formula & space group & system & method & theoretical bandgap energy [eV] \\
\hline
cubic perovskite CsHgF$_{3}$ & - & under biaxial strain of -1.2% in the (111) plane & LDA & 0.56 \\
Hf4PtPd & P4/mmm & +1.2% uniaxial strain along [001] & PBEsol+DMFT & 0.00 \\
rhombohedral Ga$_{2}$Al$_{3}$N$_{3}$P$_{2}$ & R3m & - & HSE06 & 0.00 \\
tetragonal MgLiAgTiSe$_{4}$ & I-4 & - & GW (G₀W₀@r2SCAN) & 2.60 \\
trigonal AcCuTeO$_{6}$ & P312 & +3.6% shear, axes [11-20] and [0001] & PBEsol0 & 3.22 \\
tetragonal Rh$_{2}$PdAuNi$_{4}$Ge$_{4}$ & I4mm & under biaxial strain of +0.8% in the (001) plane & r2SCAN & 0.00 \\
hexagonal Pt$_{2}$B & P6$_{3}$/mmc & +3.38% shear, axes [0001] and [11-20] & LDA & 0.00 \\
rhombohedral GeSbTe$_{3}$ & R3m & uniaxial [1-100] strain of -1.6% & HSE06 & 0.00 \\